hydroxylated m-ZrO$_2$($\bar{1}$11) at a bridging OH coverage of 4.5 nm⁻², Cl atom (bonded to Mo; one of 2 alike) of intact adsorbed MoOCl4, areal coverage of 0.75 per square nanometer | r2SCAN ΔSCF on r2SCAN+rVV10 geometries (remark: its lab check passed, but had no case like this; a bond of the surface opens) | Cl 2p3/2 BE (vs. E$_{vac}$ of the adsorbate-free surface, one-point calibration to experiment): 202.84 eV